B2GP-PLYP-D3(BJ)//ωB97X-D3(BJ) gives the gas-phase dissociative electron attachment e⁻ + SnH3(NMe2) → SnH3⁻ + NMe2 (remark: not checked against measurements) a thermochemical threshold Eth(0 K) of 0.77 eV.
transition-state theory on CCSD(T)//PBE0-D3(BJ) gives the gas-phase reaction TaCl4(OiPr) → TaHCl4 + Me2CO (remark: not checked against measurements; the saddle lies below the separated products; a structure keeps a stray imaginary mode) a log10(k∞/s⁻¹) at 200 °C of -6.2, a log10(k∞/s⁻¹) at 300 °C of -2.8 and a log10(k∞/s⁻¹) at 400 °C of -0.4.
transition-state theory on r2SCAN+rVV10 gives the reaction MoO2Cl2 → MoO2Cl* + Cl* on pristine Si–Co–Si trilayer-terminated CoSi2(111) (cell footprint 1.10 nm², gas pressure set to 10 Pa) (remark: this method missed its lab check on sticking probabilities; a higher saddle may lie on the way; other bonds change too; the adsorbed molecule has a nearly broken bond) an Arrhenius parameter Ea for the rate constant from the adsorbed state at 250 °C of 0.15 eV, a log₁₀ of the Arrhenius prefactor for the surface reaction starting from the adsorbed state, in s⁻¹, at 250 °C of 12.6, a log10 of the forward rate constant from the adsorbed state (s⁻¹) at 250 °C of 11.2 and a log₁₀ of the forward reaction rate per surface site (s⁻¹) at 250 °C, back reaction ignored of 4.2.
r2SCAN+rVV10 gives N atom adsorbed on the clean W(110) surface (areal density of adsorbates: 0.88 nm⁻²) (remark: this method missed its lab check) an adsorbate binding energy Eb (more negative = stronger binding) of -6.96 eV and an E(adsorbate/surface) − E(surface) − ½E(N2) of -2.17 eV.
RPBE//r2SCAN+rVV10 predicts that the reaction SnCl2(g) → SnCl2* (addition to dangling bonds; the Sn atom bridges the two sites) at the two atoms of one dimer (bare Ge and bare Ge) on clean Si(001)-(2×1) (lateral cell area of 2.36 nm²) (remark: not checked against measurements) has a reaction energy ΔE, separated reactants → product of -0.25 eV.
transition-state theory on r2SCAN+rVV10 predicts that the reaction SiMe(NMe2)3 → C7H20N3Si* + H* (by C-H scission; SiMe(NMe2)3 = tris(dimethylamino)(methyl)silane) on clean (111) surface of copper (cell footprint 0.88 nm², gas pressure set to 10 Pa) (remark: this method missed its lab check on sticking probabilities) has an Arrhenius parameter Ea for the rate constant from the adsorbed state at 250 °C of 0.77 eV, a log₁₀ of the Arrhenius prefactor for the surface reaction starting from the adsorbed state, in s⁻¹, at 250 °C of 14.6, a log10 of the forward rate constant from the adsorbed state (s⁻¹) at 250 °C of 7.2, a common logarithm of the rate coefficient for the reverse process (per second) at 250 °C of 8.2 and a log10 of the reactive sticking probability at 250 °C of -4.4.
ωB97M-V//ωB97X-D3(BJ) predicts that the gas-phase dissociation AlH2I⁺ → AlHI⁺ + H (remark: not checked against measurements) has an energy of dissociation at 0 K of 1.15 eV.
r2SCAN meta-GGA gives a pair made of aluminum-site germanium and a missing oxygen atom in sapphire (alumina) (minimum-energy configuration at every charge state) (remark: not checked against measurements) a donor level (+1/0) above Ev of 4.87 eV, a pressure derivative of the (+1/0) level position above the valence-band maximum of 24 meV/GPa and a pressure coefficient of EC − ε(+1/0) of 25 meV/GPa.